DFT results

Formula	Symmetry	Functional	Remark	Formation energy [eV/atom]
IPZn	Cmcm	LDA	-	-0.51
Cu3NiZr4	P4/mmm	PET-OMat-S (machine-learned potential)	-	-0.18
AlGaSSe2	Cc	LDA	-	-0.80
Sn4O	Pm-3m	TM	-	-0.41
Ag2AlGaSe4	I-42m	MACE-MPA-0 (machine-learned potential)	-	-0.52
Ag4Au2NbSe8Ta	P-4m2	PBEsol	-	-0.35
Al2BGaP4	P3m1	r2SCAN-L	-	-0.41
CHfN2Ti6Zr2	Cm	SCAN+rVV10	-	-0.96
Cr2RuIr5	I4/mmm	PBEsol	-	-0.18
MoNb3S8	R3m	r2SCAN+D3(BJ)	-	-1.22
CdSrBiAsO6	R3	HSE06	-	-1.50
Cu2IrTi	P4/mmm	PET-OMat-S (machine-learned potential)	-	-0.32
arsenopyrite-type AsFeTe	-	PBEsol	-	-0.34
InMg2Zr	P4/mmm	r2SCAN	-	-0.07
AlCdGaSSe3	P1	HSE06	-	-0.88
LaTlS2	R3m	r2SCAN+rVV10	doubtful: it includes the strain energy of another functional's geometry	-1.76